With r2SCAN, we obtain for an O atom (bonded to 1 Ga and 3 Zn; to 1 Ga and 2 Zn without the defect; 3.79 Å from the defect) at an O vacancy (charge 0; the missing O was bonded to 2 Ga and 1 Zn; nearest metals Ga at 1.7 Å, Zn at 1.9 Å, Ga at 2.9 Å, Ga at 3.0 Å and Ga at 3.6 Å) in amorphous ternary oxide containing gallium and zinc in a mole ratio of 1 to 1 (remark: not checked against measurements; a learned potential made the glass; includes a lasting rearrangement of the glass; with the core hole its sign may differ) an initial-state O 1s binding energy relative to the average for oxygen in the defect-free film of 0.34 eV and an O 1s binding energy shift in the initial-state approximation, relative to the same atom without the defect of 0.41 eV. Calculations on the point defect N_i in rhombohedral LaAlO3 with DD-RSH-CAM (remark: the guest may have taken a host atom's site) yield a shortest N–Al separation, defect charge -3 of 1.89 Å. With r2SCAN+rVV10, we obtain for the reaction WCl5 → WCl4* + Cl* (dissociative adsorption) on uncovered TiN(100) surface (1.16 nm² cell) (remark: this method missed its lab check on barriers; its electronic state is in doubt) a barrier height referenced to the adsorbed state of 0.93 eV, a saddle-point energy relative to the separated reactants of -4.89 eV and a ΔE‡_rev of 1.01 eV. With HSE06 on r2SCAN geometries, we obtain for ZnO (P63mc) with Ta on 6.25% of the Zn sites (2.6×10²¹ cm⁻³) (periodic array of neutral dopants, at the undoped r2SCAN lattice, site symmetry 1, no spin-orbit coupling) (remark: not checked against measurements; the host is distorted throughout the cell; another form is close in energy, and other methods may prefer it; its carriers are neither clearly free nor bound; the conduction band edge is ill-defined) an energy shift on doping of the lowest component of the split conduction band minimum of -1.244 eV, an unfolding weight of the lowest-energy CBM sublevel of 54 %, a shift with doping of the next-to-lowest level of the split conduction band minimum (CBM) of 0.893 eV and a spectral weight of the second-lowest level formed by splitting of the conduction band edge Ec of 31 %. With r2SCAN+rVV10, we obtain for a surface O atom (bonded to 3 In, and to Al of the adsorbate; 0.4 Å below the adsorbate-free surface's top heavy atom) beside the adsorbed product of the step O-H* + AlCl3 → O-AlCl2* + HCl on hydroxyl-terminated bixbyite In2O3(111) with 3.4 bridging OH groups per square nanometer (coverage 0.56 per nm²) (remark: the product may have lower forms) a smallest bonded O–In distance of 2.17 Å, a distance from O to its farthest bonded In neighbor of 2.40 Å and a surface–adsorbate O–Al bond length of 1.75 Å. With r2SCAN ΔSCF on r2SCAN+rVV10 geometries, we obtain for a C atom (in C3H8AlO2; bonded to H, O and 2 C) of the adsorbed product of the step O-AlMe(OiPr)* + H2O → O-Al(OH)(OiPr)* + CH4 (earlier: AlMe2(OiPr) monomer binds at O-H and loses Me as CH4) on hydroxylated m-HfO2(-111) slab with 2.3 singly coordinated and 2.3 bridge-bonded OH groups per nm² of surface (coverage 0.76 per nm²) (remark: its lab check passed, but had no case like this; the product may have lower forms) an EB(C 1s) (adsorbate-free surface E_vac = 0, calibrated to one experimental line) of 291.59 eV. With r2SCAN, we obtain for Be at the coincidence interface of Mo(001) with TiN(001) (most stable interstitial site, one solute atom per 0.79 nm², matched at 8:9 surface cells, rotated by 45°, TiN strained by -0.7% and -0.7%) (remark: not checked against measurements; an idealized interface, with no sites tried inside the TiN) a segregation energy relative to a substitutional site in bulk Mo (negative = favorable segregation) of -0.59 eV. Calculations on Cd migration by the interstitial mechanism in V2AlC (P63/mmc) with optB86b-vdW on r2SCAN geometries (remark: not checked against measurements) yield a migration energy in the (001) plane of 0.26 eV, an Em (3D), upper bound of 7.78 eV and a dissolution energy of Cd at the rate-limiting saddle point (reference: bulk cadmium) of 4.75 eV. With HSE06-D3(BJ)//r2SCAN+rVV10 with a ωB97M-V cluster correction, we obtain for the etch step (*Si)(*SiH)2Si(OH) + OH(g) → Si-O-Si, with the radical bridging the two atoms whose bond has parted (OH• breaking the Si-Si chain bond) on H-terminated Si(110) with one H per top-layer Si atom (1.25 nm² cell) (remark: not checked against measurements) a reaction energy referenced to the separated reactants of -2.00 eV. With r2SCAN on r2SCAN+rVV10 geometries, we obtain for one CO2 molecule in GeSe2 in the amorphous state (at one cell's bottleneck, centred 2.62 Å from the nearest atom of the undisturbed glass, closest contact O to Se 2.85 Å) (remark: not checked against measurements; a learned potential made the glass; the top is approximate, as no saddle converged) a permeation energy barrier ΔE_perm (top of the easiest pathway through the glass, with the free gas as zero) of 0.48 eV and an energy barrier for diffusion along the easiest path through the glass (highest point minus lowest-energy site) of 0.57 eV. Calculations on a Cl atom (in ClMoO2; bonded to Mo) of the adsorbed product of the step S-H* + MoO2Cl2 → S-MoO2Cl* + HCl on dimerized Ge(100) (2×1) fully covered by SH/H pairs, one per dimer, with the SH groups in line along one side of the row (coverage 0.78 per nm²) with r2SCAN ΔSCF on r2SCAN+rVV10 geometries (remark: its lab check passed, but had no case like this; the product may have lower forms; less sure, as electrons probably drifted into a level that the hole pulls down) yield an EB(Cl 2p3/2) (adsorbate-free surface E_vac = 0, calibrated to one experimental line) of 204.19 eV. Calculations on the point defect Ag_Si in beta-Si3N4 (charge -2, spin 1/2, about Cs symmetry, nucleus: N with 2 Si at 1.66 to 1.67 Å and 1 Ag at 2.04 Å, 2.04 Å from the atom with the most spin) with r2SCAN on HSE06 geometries (remark: in a test radical the isotropic part was over 25% off the all-electron value) yield an isotropic part of the nitrogen-14 hyperfine tensor of 47.7 MHz and a ¹⁴N dipolar HFCC A_dip (A∥ = A_iso + 2A_dip) of 14.9 MHz. With PBEsol, we obtain for a single-layer NbOI2 sheet with the NbOI2-type lattice (at +1% biaxial strain, relaxed from a polar start) (remark: the same calculation in r2SCAN+rVV10 missed its lab check) a metal off-centering along the M–O chain direction of 0.104 Å. With RPBE on r2SCAN geometries, we obtain for V_N-mediated Ga_N diffusion in TiTaN2 (I4_1/amd, no. 141) (an ordered alloy) (remark: not checked against measurements) a solute–vacancy binding energy (positive = attractive) of 0.51 eV. With optB88-vdW on rev-vdW-DF2 geometries, we obtain for an ordered monolayer of the aminosilane C8H21NSi (O-H* + R-SiMe2(NMe2) → O-SiMe2R* + HNMe2, R = butyl) on hydroxylated rutile SnO2(110), with 4.7 terminal OH and 4.7 bridging OH per nm² (2.33 molecules per nm², 1 per cell) (remark: not checked against measurements; sensitive to the slab's thickness) an average reaction energy per adsorbate (uncoated surface and gas as reference, negative = favourable) of -1.15 eV. Calculations on HCOOH/Ru(0001) precovered with dmpd at a density of 1.3 nm⁻² (1.59 nm² cell, dmpd: 2,4-dimethylpentadienyl) with r2SCAN+rVV10//rev-vdW-DF2 (remark: the same calculation in rev-vdW-DF2 missed its lab check on clean surfaces) yield an adsorption energy (negative values indicate binding) of -0.90 eV. With harmonic transition-state theory on RPBE//rev-vdW-DF2, we obtain for SiH(CH3)3* → SiH(CH3)2* + CH3* on Mo(110) precovered with 5.3 I atoms/nm² (1.12 nm² cell) (remark: the barrier may be too high, as the path starts above the reactants' lowest state; the layer rearranges into a higher form than its reference, and a lower one may exist; only an estimate, as no saddle converged; may be too fast, as any rise to the separated fragments isn't counted; the reactant is unbound in this method, so this means little) a lg(k_fwd/s⁻¹) at 200 °C of -16.1, a lg(k_fwd/s⁻¹) at 300 °C of -11.7 and a lg(k_fwd/s⁻¹) at 400 °C of -8.5. With r2SCAN ΔSCF on r2SCAN+rVV10 geometries, we obtain for a C atom (bonded to H, N and C; one of 2 alike) of intact adsorbed pyridine on bare hexagonal La2O3(0001) (coverage 0.83 per nm²) (remark: not checked against measurements) an initial-state part of the C 1s shift (relative to C bonded to H, N and C in gaseous pyridine) of 1.01 eV. Calculations on Au on Al's site in wurtzite AlN (P63mc) (charge +1, spin 3/2, about C3v symmetry, nucleus: N with 3 Al at 1.89 to 1.91 Å and 1 Au at 2.11 Å, 2.11 Å from the atom with the most spin, mean of 3 alike) with HSE06 yield a nitrogen-14 hyperfine interaction tensor eigenvalue closest to zero of -0.13 MHz, a principal component of A(¹⁴N) with the second-largest magnitude of -0.87 MHz, a ¹⁴N hyperfine A-tensor eigenvalue with the largest absolute value of 18.1 MHz and a core polarisation term of the ¹⁴N isotropic HFCC of -7.79 MHz. With RPBE on rescaled r2SCAN geometries, we obtain for a suspended (11-20)-oriented film, 0.2 nm in thickness, of Cu2Al3 (P-3m1, no. 164) (1 atomic layer, 300 K, current along [1-100]) (remark: not checked against measurements) a ballistic conductance normalised to width of 2.54 G₀/nm, a conductance per unit cross-section in the ballistic limit of 0.941 ×10¹⁵ S/m², a Sharvin conductance per unit area relative to the bulk value of 1.52 and a conductivity ratio σ/σ_bulk assuming equal, constant relaxation times of 1.15. Calculations on an O atom (bonded to 2 In and 2 Zn; 2.79 Å from the defect) at an O vacancy with one H 3.6 Å away (charge -1; as H on metal; the missing O was bonded to 2 In and 2 Zn; the metals nearest to the vacant site are In at 1.8 Å, In at 2.1 Å, Zn at 2.3 Å, Zn at 2.4 Å and In at 3.5 Å) in amorphous oxide with a metal composition of In:Ga:Zn = 1:1:4 with LAK on r2SCAN geometries (remark: such values missed their lab check; a learned potential made the glass; it may ionize in a larger cell; metals trap two of the electrons, and in HSE06 such forms are almost never as stable as charge +1; the sign means little, as η is near 1) yield a ¹⁷O NMR quadrupolar coupling parameter C_Q of 3.37 MHz. Calculations on the point defect Ru_Si in zircon (ZrSiO4) with DD-RSH-CAM yield a shortest Ru–O separation, defect charge 0 of 1.82 Å, a Ru dopant offset from the lattice site at q = 0 of 0.00 Å, a shortest Ru–O separation, defect charge -1 of 1.88 Å, a Ru dopant offset from the lattice site at q = -1 of 0.00 Å, a shortest Ru–O separation, defect charge -2 of 1.96 Å and a Ru dopant offset from the lattice site at q = -2 of 0.01 Å. With RPBE on r2SCAN geometries, we obtain for vanadium hopping between interstitial positions in W2N (I4_1/amd, no. 141) (remark: not checked against measurements; the host's order may not be its lowest) a migration energy along [010] of 0.25 eV, an activation energy for migration in three dimensions of 0.67 eV and a dissolution energy of V at the rate-limiting saddle point (reference: bulk vanadium) of 5.90 eV. Calculations on the gas-phase proton-transfer reaction AlH(CH3)2 + HBr → AlH(CH3)Br + CH4 with PBE0-D3(BJ)//ωB97X-D3(BJ) yield a ΔH_rxn at 298 K of -168.6 kJ/mol. With r2SCAN, we obtain for the point defect Os_Cd in cubic CdTe (net spin 0 μB at charge +2 and 1 μB at charge +1) (remark: such energies were too low in their lab check) a vertical emission energy for radiative electron capture at charge state +2 of 0.62 eV, a vertical photoionization energy for electron emission from charge state +1 of 1.06 eV, a classical (Franck-Condon) emission energy for radiative hole capture at charge +1 of 0.11 eV and an E_abs for hole photoemission to the valence band from q = +2 (vertical) of 0.56 eV. With r2SCAN+rVV10, we obtain for the reaction O-Sb(OEt)2* + O → O-Sb(OEt)(OCHMe)* + OH (hydrogen abstraction by a radical; following O-H* + Sb(OEt)3 → O-Sb(OEt)2* + EtOH; the grafted Sb is bonded to one O of the surface) on α-cristobalite SiO2(101) with 4.9 single silanols per nm² (1.63 nm² cell) (remark: not checked against measurements) an E(separated products) − E(separated reactants) of -0.55 eV. With G0W0@ωB97X-D3(BJ)//ωB97X-D3(BJ), we obtain for gaseous Co(CO)2(NO)(CNMe) (name: dicarbonyl(methyl isocyanide)(nitrosyl)cobalt) (remark: not checked against measurements; spin-contaminated) a binding energy of occupied level 25, counted from the highest, with levels of like energy grouped of 30.4 eV, a binding energy of occupied level 26, counted from the highest, with levels of like energy grouped of 34.6 eV and a binding energy of occupied level 27, counted from the highest, with levels of like energy grouped of 35.3 eV. With harmonic transition-state theory on r2SCAN+rVV10//rev-vdW-DF2, we obtain for the dissociation of adsorbed SiH2I2 into adsorbed SiHI2 and H on the Si-terminated C54-TiSi2(111) surface precovered with 10.3 CH3/nm² (1.36 nm² cell) (remark: the same calculation in rev-vdW-DF2 missed its lab check on clean surfaces' barriers; the layer has a lower arrangement that the search missed; the surface itself rearranges; counts from the reactant's rearranged layer; may include a further rebuilding of the surface; the barrier may be too low, as DFT didn't follow the whole path) a log10 of the reactive sticking coefficient at 300 °C, neglecting site blocking by the layer of -13.2. Calculations on the gas-phase reaction Cu(acac)(CNMe) → Cu(acac) + CNMe (CNMe: methyl isocyanide, acac: acetylacetonato) with ωB97M-V//PBE0-D3(BJ) (remark: this method missed its lab check) yield a Gibbs free energy of reaction at 700 K and 1 bar of 58 kJ/mol. Calculations on the reaction O-H* + InMe3 → O-InMe2* + CH4 (first ligand exchange) on hydroxylated m-ZrO2(001) with 7.5 bridging OH per nm² (1.07 nm² cell) with HSE06-D3(BJ)//r2SCAN+rVV10 (remark: not checked against measurements) yield an E(pre-reaction complex) − E(surface) − E(gas-phase reactant) of -1.27 eV, a net energy change from isolated reactants to isolated products of -2.11 eV, a net energy change from isolated reactants to isolated products at the most favorable site examined of -2.12 eV, an energy of the adsorbed products relative to the separated reactants, prior to desorption of -2.39 eV and a ΔE for desorption of the volatile product of 0.28 eV. With r2SCAN with a full core hole, we obtain for an O atom (of a hydroxyl; neighbours Ga at 1.88 Å (which has 4 O), Zn at 2.02 Å (4 O); H at 0.980 Å; 0.98 Å from the defect) at interstitial H (charge +1; as a hydroxyl; nearest metals Ga at 2.4 Å, Zn at 2.4 Å, Ga at 2.6 Å, Ga at 3.1 Å and Ga at 3.3 Å) in amorphous ternary oxide containing gallium and zinc in a mole ratio of 2 to 1 (1 eV broadening, energy scale calibrated to ZnO's measured peak) (remark: not checked against measurements; a learned potential made the glass) an oxygen K-edge photoabsorption cross section at peak 1 of 3 of 1.06 Mb, a peak absorption cross section at the oxygen K edge (2nd peak out of 3) of 1.34 Mb and an O K-edge absorption cross section at the 3rd of 3 peaks of 0.94 Mb. With HSE06 on r2SCAN geometries, we obtain for a Ga atom (bonded to 5 O at 1.89 to 1.98 Å) in amorphous In-Ga oxide (In:Ga = 1:1) (defect-free, quenched sample 7) (remark: such values missed their lab check; a learned potential made the glass) a ⁷¹Ga C_Q of 24.5 MHz.